Calculated properties

Within optB88-vdW//rev-vdW-DF2, Si₃H₈* dissociation into SiH₃SiHSiH₃* and H* on Si-terminated C54 TiSi₂(111) with 8.8 Si adatoms per nm² (supercell area of 1.36 nm²) (remark: not checked against measurements) is found to have a reaction energy (each species adsorbed separately) of -0.62 eV. Within r2SCAN+rVV10, the reaction O-H* + O-HfCl3* → (O)2HfCl2* + HCl (later ligand exchange; following O-H* + HfCl4 → O-HfCl3* + HCl; the grafted Hf is bonded to one O and one OH of the surface) on α-cristobalite SiO₂(101) with 4.9 single Si-OH groups per nm² (1.63 nm² supercell) (remark: not checked against measurements) is found to have a reaction energy (to the separated products) of 0.78 eV, a reaction energy (to the adsorbed products, before desorption) of 0.56 eV and a desorption energy of the gaseous product of 0.22 eV. Within RPBE//r2SCAN+rVV10, the etch step *RuO3 + *Cl → RuO3Cl(g) (the Ru is an adatom, and takes Cl from the terrace) on Cl-covered Ru(0001) (4.0 Cl atoms per nm² on the terrace) (1.01 nm² supercell) (remark: not checked against measurements; the product is barely a minimum) is found to have a reaction energy (to the adsorbed products, before desorption) of 0.84 eV. the surface step NH₃* + Br* → NH₂* + HBr* on an Mo(110) slab carrying 6.2 preadsorbed Br atoms per nm² (supercell area of 1.12 nm²) was studied in rev-vdW-DF2 (remark: not checked against measurements), where its reaction energy (each species adsorbed separately) equals 1.62 eV. Within RPBE//r2SCAN+rVV10, the etch step Cl(g) → Cl (on its neighbour Si), with none of the surface's bonds parted (the first reaction of Cl• near the Si-Si back bond of (*Si)2SiCl2; once the site has reacted with 1 HCl) on Si(100)-(2×1):H with one H on each dimer atom (1.18 nm² supercell) (remark: not checked against measurements; a structure isn't fully relaxed; its electronic state is in doubt; without the halogen atom's spin-orbit coupling) is found to have a reaction energy (from the separated reactants to the product) of -0.99 eV. The reaction [C2H2O2]H* + RuO4 → [C2H2O2]ORuO2(OH)* at a full inhibitor layer of acetic acid (bound by AcOH → C2H3O2* + ½ H2; 6.7 per nm²) on clean Cu(111) (surface cell area 1.48 nm²) was studied in r2SCAN+rVV10 (remark: not checked against measurements), where its reaction energy (from the separated reactants to the adsorbed products) equals -1.05 eV. The reaction Hf-O + HF → Hf-F + H-O of one molecule with one Hf-O bond in a-HfO₂ (mean of representative bonds, n = 3) was studied in PBE0-D3(BJ) on r2SCAN+rVV10 geometries (remark: the same calculation in r2SCAN+rVV10 missed its lab check on reaction energies; a learned potential made the glass; the search is unsure in glasses with a metal; many such bonds gave no path; at some sites the attacked bond doesn't fully break), where its reaction energy (from the free gas and the empty glass, negative if favourable) equals -0.11 eV. The etch step (*N)2(*NH)SiF + HF(g) → (*N)2SiF2 + *NH2 (HF breaking the Si-N back bond (to *NH)) on NH₂/NH-terminated a-Si₃N₄ (4.3 NH₂ nm⁻², 4.3 NH nm⁻²) (site: Si, initial bonds: F 1.61 Å, N 1.70 Å, N 1.78 Å, N 1.82 Å, bond broken: 1.70 Å, cell area: 1.16 nm²) was studied in r2SCAN+rVV10 (remark: not checked against measurements; one patch of a glass that a learned potential made; one site of one small amorphous model; other bonds change too; the surface is metastable, as it has a lower form), where its reaction energy (from the separated reactants to the product, at the best site found) equals 1.04 eV. scission of surface-bound CHC(C)C into surface-bound CCC and CH on Ni(111) was studied in optB88-vdW//rev-vdW-DF2 (remark: not checked against measurements), where its reaction energy (each species adsorbed separately) equals -0.49 eV. the reaction C2H2* → CHC* + H* on Mo/N-terminated β-Mo2N(001) was studied in optB88-vdW//rev-vdW-DF2 (remark: not checked against measurements), where its reaction energy (each species adsorbed separately) equals -0.06 eV. Within rev-vdW-DF2, CH₃C(CH)O(a) → CH₃CCH(a) + O(a) on NiSi(111)-Ni/Si (remark: not checked against measurements) is found to have a reaction energy (each species adsorbed separately) of -0.78 eV. Within r2SCAN+rVV10//rev-vdW-DF2, the reaction H2* + F* → HF* + H* on Si-terminated hexagonal MoSi2(10-11) (remark: not checked against measurements) is found to have a reaction energy (each species adsorbed separately) of 0.58 eV.